Simulation summary

compound, symmetry, theory, result
F6HgSrZn, #163, r²SCAN + SOC, valence-band spin splitting 0.00 meV; α (VB spin splitting) 0.00 eV Å; spin splitting of the conduction band 0.00 meV; spin-splitting parameter α of the conduction band 0.00 eV Å
C16H12BrNO, #2, r²SCAN+rVV10, C45 3.0 GPa; C46 -0.4 GPa; C56 0.9 GPa
CaInSn, P21/c, r²SCAN, Bader partial charge averaged over Ca sites 1.37 e; Bader partial charge averaged over In sites -0.35 e; Bader partial charge averaged over Sn sites -1.02 e
CaMnRhSi2, #119, r²SCAN, interband part of Im ε(ω) at a photon energy of 3 eV 12; interband part of Im ε(ω) at a photon energy of 5 eV 5.8
NiSn2, #2, r²SCAN, ω_p 5.54 eV; r.m.s. Fermi speed 6.96 ×10⁵ m/s; ρ_0 × λ 11.9 ×10⁻¹⁶ Ω m²; lowest plasma frequency ω_p 4.64 eV; maximum Drude plasma frequency 6.05 eV; resistivity–mean free path product along the best axis 10.5 ×10⁻¹⁶ Ω m²
Al4CoIr2La, #166, r²SCAN, ω_p 3.89 eV; r.m.s. Fermi speed 5.25 ×10⁵ m/s; ρ_0 × λ 18.2 ×10⁻¹⁶ Ω m²; lowest plasma frequency ω_p 1.35 eV; maximum Drude plasma frequency 4.67 eV; resistivity–mean free path product along the best axis 12.7 ×10⁻¹⁶ Ω m²
Ge2In3RuY3, #189, r²SCAN, shear modulus μ 55.4 GPa; modulus of elasticity in tension 137 GPa; Poisson ratio 0.24; density 7.15 g/cc; bulk modulus 88.2 GPa; elastic anisotropy index Aᵁ 0.21
ordered Mg0.5Hg0.25Zn0.25S, #121, r²SCAN, electron DOS effective mass 0.23 m_0; effective density of states in the conduction band at 300 K 2.8e+18 cm⁻³; E_CB2 − E_CB1 1.81 eV; hole eff. mass 1.1 m_0; m_h* (DOS) 2.3 m_0; VB effective density of states at 300 K 8.7e+19 cm⁻³